DFT results

α-cristobalite SiO₂(101) surface with 4.9 single silanols/nm², etch step (*O)2Si(OH)2 + H2O(g) + NH3(g) → (*O)Si(OH)3 + *OH + NH3(g) (H2O breaking the Si-O back bond, with NH3 as the proton's relay; once the site has reacted with 1 H2O), 1.63 nm² cell by RPBE//r2SCAN+rVV10 (remark: r2SCAN+rVV10 missed its lab check on barriers; a higher saddle may lie on the way; the saddle covers only a later part of the step) → activation energy from the adsorbed state 1.17 eV, barrier height relative to the separated reactants 0.48 eV
unpassivated Mo(110) surface, reaction ZnEt* → Zn* + Et* (further dissociation; following ZnEt2 → ZnEt* + Et*; the grafted Zn is bonded to three Mo of the surface), 1.12 nm² cell by r2SCAN+rVV10 (remark: not checked against measurements) → activation energy barrier (Ea) 0.25 eV, reverse activation energy 0.72 eV
chlorine-passivated Si(100)-2×1 surface with one chlorine atom on each dimer atom, etch step (*Si)2(*SiCl)SnCl + HCl(g) → (*Si)2SnCl2 + *SiHCl (HCl breaking the Sn-Si dimer bond; Sn in place of the reacting Si atom), 1.18 nm² cell by RPBE//r2SCAN+rVV10 (remark: r2SCAN+rVV10 missed its lab check on barriers) → activation energy from the adsorbed state 2.16 eV, barrier height relative to the separated reactants 2.18 eV, reverse activation energy 1.16 eV
non-crystalline HfO₂ with 6.7 surface OH per nm², reaction O-H* + AlMe2(OiPr) → O-AlMe(OiPr)* + CH4 (first ligand exchange), 1.19 nm² cell by rev-vdW-DF2//r2SCAN+rVV10 (remark: r2SCAN+rVV10 missed its lab check on barriers; one patch of a glass that a learned potential made) → activation energy from the adsorbed state 0.75 eV, transition state energy with respect to the isolated reactants -1.44 eV, Eb,rev referenced to the adsorbed products 1.66 eV
Si₀.₅Ge₀.₅(100)-(2×1) with one F per dimer atom, etch step (*Ge)2(*SiF)GeF + HF(g) → (*Ge)2GeF2 + *SiHF (HF breaking the Ge-Si dimer bond), 1.22 nm² cell by rev-vdW-DF2//r2SCAN+rVV10 (remark: r2SCAN+rVV10 missed its lab check on barriers; one random arrangement of the alloy) → activation energy from the adsorbed state 1.40 eV, TS energy relative to separated reactants 1.05 eV, reverse activation energy 1.76 eV
bare amorphous Al2O3, ligand transfer O* + SF4 → O-SF3* + F*, which hands F to a top Al atom (originally bonded to 3 O), 1.11 nm² cell by r2SCAN+rVV10 (remark: not checked against measurements; no saddle was found; one patch of a glass that a learned potential made; the barrier from the intact adsorbed state is unknown) → activation energy referenced to the starting configuration of the path 0.00 eV
non-crystalline InGaZnO₄ with 6.9 surface OH per nm², reaction O-H* + Hf(NMe2)4 → O-Hf(NMe2)3* + HNMe2 (first ligand exchange), 1.16 nm² cell by HSE06-D3(BJ)//r2SCAN+rVV10 (remark: r2SCAN+rVV10 missed its lab check on barriers; a barrierless path may exist; a higher saddle may lie on the way; a lower path may exist; a more strongly bound state lies off this path; one patch of a glass that a learned potential made) → activation energy from the adsorbed state 0.45 eV
clean w-ZnO(10-10), ligand transfer O* + SF4 → O-SF3* + F*, which hands F to a top Zn atom (originally bonded to 3 O), 1.34 nm² cell by ωB97M-V//r2SCAN+rVV10 (remark: not checked against measurements) → activation energy from the adsorbed state -0.05 eV, TS energy relative to separated reactants -1.35 eV, reverse activation energy 0.12 eV, overall energy barrier (largest energy rise from any state to any later state) 0.00 eV
bare Ru(0001) slab, reaction SiMe2(nOct)(NMe2) → C12H28NSi* + H* (by C-H scission; SiMe2(nOct)(NMe2) = (dimethylamino)dimethyl(octyl)silane), 1.57 nm² cell by rev-vdW-DF2//r2SCAN+rVV10 (remark: r2SCAN+rVV10 missed its lab check on barriers; crowded by its periodic images) → activation barrier from the adsorbed state 0.32 eV, TS energy relative to separated reactants -1.55 eV
Mo(cht)(CO)₂* on a-Si₃N₄ (4.3 NH₂ and 4.3 NH per nm²), formed via Mo(cht)(CO)₃ → Mo(cht)(CO)₂* + CO, reaction Mo(cht)(CO)2* + H2 → MoH(CO)2(cht·H)*, 1.16 nm² cell by rev-vdW-DF2//r2SCAN+rVV10 (remark: not checked against measurements; a lower path may exist; its edge-sharing tetrahedra may be unusually reactive; one patch of a glass that a learned potential made; the slab has a lower form) → activation barrier from the adsorbed state 1.20 eV, TS energy relative to separated reactants 1.12 eV